crystal, system, method, remark, result
glassy InGaZnO4, "O atom (bonded to 2 In, 1 Ga and 1 Zn; to 3 In and 1 Ga without the defect; 2.31 Å from the defect) at an O vacancy (charge +2; the missing O was bonded to 1 In and 3 Zn; nearest metals Zn at 2.0 Å, In at 2.2 Å, Zn at 2.4 Å, Zn at 2.7 Å and Zn at 3.3 Å)", r²SCAN, "not checked against measurements; a learned potential made the glass; includes a lasting rearrangement of the glass; without the cell's charged background, about 0.2 eV higher per unit of positive charge; with the core hole its sign may differ", initial-state O 1s binding-energy shift (relative to its element's mean in the defect-free film) 0.28 eV; initial-state O 1s binding-energy shift (relative to the same atom without the defect) 0.49 eV
SiMe3(OH) adsorbed on α-cristobalite SiO2(101) with 2.4 OSiMe3 and 2.4 OH per nm², "coverage 0.61 × 10¹⁴ cm⁻², molecular state", r2SCAN+rVV10, "distant slab atoms move, so it may depend on the cell's size; one of several forms of this termination", deformation energy of the surface 0.26 eV; deformation energy of the adsorbate 0.05 eV; interaction energy of the deformed adsorbate and surface -1.02 eV; nonlocal dispersion term of the adsorption energy -0.49 eV
C2H6* dissociation to 2 CH3* on Ru(10-11), -, optB88-vdW//rev-vdW-DF2, not checked against measurements, reaction energy (each species adsorbed separately) -0.49 eV
bixbyite In2O3, "S incorporated on the O sublattice (SO), total magnetization (μB): 0 for q = +4, 1 for q = +3, metastable minimum for q = +4", HSE06, "the same atoms are lower as another defect; one charge is never the lowest (negative U); one vibration describes it poorly; the host also self-traps holes; such barriers missed their lab check, and real ones can be far lower", classical capture barrier from the configuration-coordinate curves (hole capture at charge +3) 0.66 eV